Ta3Pt3WSe6S8 (space group P-3)
functional: DFT (r2SCAN)
heat of formation: -0.76 eV atom⁻¹

ordered Cd0.25Zn0.75Se0.25S0.75 (space group Cm), carriers: holes
functional: HSE06 with spin-orbit coupling where it matters, at 300 K
hole density-of-states effective mass (HSE06): 0.83 mₑ

SrCo2O4 (space group P21/m)
functional: r2SCAN+U
shear modulus of elasticity: 88 GPa
elastic modulus: 224 GPa

HgMnTe3O12 (space group P2)
functional: r2SCAN+U
shear modulus of elasticity: 24 GPa
elastic modulus: 66 GPa

Ca3HgO2(O2)2 (space group C2)
functional: hybrid DFT (HSE06)
computed VBM–CBM gap: 3.07 eV

BaThNb4Si4C2 (space group P4/mmm)
functional: DFT (r2SCAN)
net magnetic moment μ: 0.00 μB/atom

Bi4O9 (space group R-3m)
functional: DFT (r2SCAN)
bulk modulus B: 89 GPa

Ti3Fe2Co4GaGe2 (space group P3m1)
functional: DFT (r2SCAN)
bulk modulus B: 180 GPa

Pt4Br7F9 (space group P2)
functional: rev-vdW-DF2
heat of formation: -0.88 eV atom⁻¹

(001)-oriented YZrAs surface (space group P4/nmm)
functional: DFT (r2SCAN)
specific surface energy: 1.07 J/m2

Sc2Rh3Pb2 (space group P4/mmm)
functional: DFT (r2SCAN)
mean atomic volume: 19.8 Å3/atom

calcium scandium oxide (CaSc2O4) (space group Pnma), (101) face
functional: DFT (r2SCAN)
specific surface energy: 1.50 J/m2